{"compound": "NiBe3 intermetallic", "space_group": "Fm-3m, No. 225", "method": "r²SCAN", "enthalpy of formation [eV atom⁻¹]": -0.3}
{"compound": "Sc2InN (scandium indium nitride)", "space_group": "P63/mmc, No. 194", "method": "r²SCAN", "enthalpy of formation [eV atom⁻¹]": -1.3}
{"compound": "SnWO4 (tin tungstate)", "space_group": "P213, No. 198", "method": "r²SCANh", "enthalpy of formation [eV atom⁻¹]": -2.0, "experiment": "SnWO4 (phase not stated): formation enthalpy = -1163 kJ/mol (298 K)"}
{"compound": "6H-Ba3CaRu2O9", "method": "r²SCAN", "enthalpy of formation [eV atom⁻¹]": -2.4}
{"compound": "K3Na3CaMn12Ga4As12Te4", "space_group": "P-3m1, No. 164", "method": "r²SCAN", "enthalpy of formation [eV atom⁻¹]": -0.6}
{"compound": "Sb2Te3 (antimony telluride)", "space_group": "C2/m, No. 12", "method": "r²SCAN+rVV10", "enthalpy of formation [eV atom⁻¹]": -0.1, "experiment": "Sb2Te3 (rhombohedral, R-3m): formation enthalpy = -56.5 kJ/mol, or -0.117 eV/atom (298 K)"}
{"compound": "Ga3OBr5", "space_group": "P-1, No. 2", "method": "r²SCAN+rVV10", "enthalpy of formation [eV atom⁻¹]": -1.1}
{"compound": "Ag2ZnSiTe4", "space_group": "I-42m", "method": "r²SCAN+rVV10", "enthalpy of formation [eV atom⁻¹]": -0.2}
{"compound": "ScAsS3", "space_group": "Pnma, No. 62", "method": "r²SCAN", "enthalpy of formation [eV atom⁻¹]": -1.1}
{"compound": "Ca4GeSe5", "space_group": "I4, No. 79", "method": "r²SCAN+rVV10", "enthalpy of formation [eV atom⁻¹]": -1.9}
{"compound": "ordered Mg0.2Zn0.8O", "space_group": "Imm2, No. 44", "method": "r²SCAN", "enthalpy of formation [eV atom⁻¹]": -1.9}
{"compound": "Sn3Si2O(PO4)6", "space_group": "R-3, No. 148", "method": "r²SCAN", "enthalpy of formation [eV atom⁻¹]": -2.4}